Calculations on SiBrN(CH3)2(a) → N(CH3)2(a) + SiBr(a) at the Si-terminated WSi2(112) surface, tetragonal polymorph with rev-vdW-DF2 (remark: this method missed its lab check) yield a reaction barrier measured from the adsorbed reactant of 0.10 eV.
Calculations on the reaction H2* → 2 H* on Si-terminated CoSi2(111) precovered with 16.1 Si per nm² (surface cell area 1.12 nm²) with rev-vdW-DF2 (remark: this method missed its lab check on clean surfaces' barriers) yield a reaction barrier measured from the adsorbed reactant of 0.75 eV, an activation barrier for the back reaction starting from separately adsorbed products of 1.49 eV and an Ea,app (from the gas-phase reactant) of 0.71 eV.
Calculations on the splitting of adsorbed O2 into 2 adsorbed oxygen atoms on the ruthenium (0001) surface carrying 1.9 cyclopentadienyl groups per square nanometer (surface cell area 1.59 nm²) with RPBE//rev-vdW-DF2 (remark: an adsorbed state may be short-lived; the saddle is mainly another motion than the bond's breaking) yield a reaction barrier measured from the adsorbed reactant of 0.18 eV.
With rev-vdW-DF2, we obtain for CH3CH(CH3)NH2(ads) → CH3CH(CH3)NH(ads) + H(ads) on NiSi(111) with mixed Ni/Si termination (remark: this method missed its lab check) a reaction barrier measured from the adsorbed reactant of 0.77 eV and an Ea,app (from the gas-phase reactant) of -0.80 eV.
Calculations on the reaction Al(CH3)3Br* → Al(CH3)3* + Br* on Al-terminated γ-TiAl(110) with rev-vdW-DF2 (remark: this method missed its lab check; only an estimate, as no saddle converged) yield a reaction barrier measured from the adsorbed reactant of 0.37 eV.
With optB88-vdW//rev-vdW-DF2, we obtain for CH* → C* + H* on CH-precovered Ir(111) (7.8 CH/nm²) (surface cell area 1.03 nm²) (remark: the same calculation in rev-vdW-DF2 missed its lab check on clean surfaces' barriers) a reaction barrier measured from the adsorbed reactant of 1.36 eV, an activation barrier for the back reaction starting from separately adsorbed products of 0.46 eV and a TS energy shift, covered minus clean surface, gas-referenced of 0.85 eV.
Calculations on CNH2_ads → CNH_ads + H_ads on aluminum-terminated Al3Ti(110) with r2SCAN+rVV10//rev-vdW-DF2 (remark: the same calculation in rev-vdW-DF2 missed its lab check) yield a reaction barrier measured from the adsorbed reactant of 1.30 eV.
With RPBE//rev-vdW-DF2, we obtain for the loss of fluorine from Al(N(CH3)2)3F* to form Al(N(CH3)2)3* and F* on aluminum-terminated RuAl(100) a reaction barrier measured from the adsorbed reactant of 0.38 eV.